Simulation summary

Zr₂PdAu₃ [P4mm], substitutional Li impurity at the Pd site, 1 in 4 by r2SCAN-L (remark: doubtful: it includes the strain energy of another functional's geometry) -> substitution energy 1.2 eV
La₂Zn₂AsSbO₂ [P4mm], substitutional Cd impurity at the Zn site, 1 in 8 by HSE -> substitution energy 0.3 eV
Al₂B₄N₅As [R3], substitutional Cd impurity at the Al site (site 2 of 2), 1 in 8 by optPBE-vdW (remark: doubtful: it includes the strain energy of another functional's geometry) -> substitution energy 5.7 eV
W₃MoS₃Te₅ [P1], substitutional Cl impurity at the S site (site 3 of 3), 1 in 6 by r2SCAN+rVV10+SOC (remark: doubtful: it includes the strain energy of another functional's geometry) -> substitution energy 1.1 eV
mitrofanovite Pt₃Te₄, substitutional Au impurity at the Pt site (next to 6 Te), 1 in 12 by r²SCAN -> substitution energy 1.4 eV
Sn₄Ge₃Si₃ [Cm], substitutional Pb impurity at the Ge site (site 1 of 3), 1 in 9 by HSE (remark: doubtful: it includes the strain energy of another functional's geometry) -> substitution energy 0.3 eV
delafossite YCuO2 [R-3m], Sc substituting for Cu, 1 in 7 by PET-OMat-S (machine-learned potential) -> substitution energy -1.6 eV
In₈P₅Sb₃ [Pm], substitutional As impurity at the Sb site (site 1 of 3), 1 in 6 by MACE-MPA-0+D3(BJ) (machine-learned potential) -> substitution energy -0.5 eV
FeGa3 [P42/mnm], Mn substituting for Fe, 1 in 8 by optB88-vdW (remark: doubtful: it includes the strain energy of another functional's geometry) -> substitution energy 0.5 eV
cubic sodium tetraselenophosphate [I-43m], substitutional Sb impurity at the Se site, 1 in 16 by LDA (remark: doubtful: it includes the strain energy of another functional's geometry) -> substitution energy 2.1 eV
TaMoS₂Se₂, substitutional N impurity at the S site (next to 2 Mo and 1 Ta) in a sheet, 1 in 12 by GGA-PBEsol (remark: doubtful: the cell isn't fully relaxed) -> substitution energy 1.6 eV
Hg₂Zn₃Se₃Te₂ [Cm], substitutional Mg impurity at the Zn site (site 1 of 3), 1 in 9 by GAM (remark: doubtful: it includes the strain energy of another functional's geometry) -> substitution energy -0.3 eV
Pb₃Sn₃S₄Se₂ [P-1], substitutional Ga impurity at the Sn site (next to 3 S and 3 Se), 1 in 9 by TM (remark: doubtful: it includes the strain energy of another functional's geometry) -> substitution energy 0.8 eV
In₅Ga₃Te₂Se₆ [P1], substitutional Bi impurity at the Se site (site 3 of 6), 1 in 12 by HSE06+D3(BJ) (remark: doubtful: it includes the strain energy of another functional's geometry) -> substitution energy 2.3 eV
CuBS₂ [I-42d], substitutional Zr impurity at the Cu site, 1 in 10 by HSE (remark: doubtful: it includes the strain energy of another functional's geometry) -> substitution energy 2.6 eV
Be₂ZnTe₃ [Cc], substitutional Ag impurity at the Zn site, 1 in 6 by r2SCAN+SOC (remark: doubtful: it includes the strain energy of another functional's geometry) -> substitution energy 1.5 eV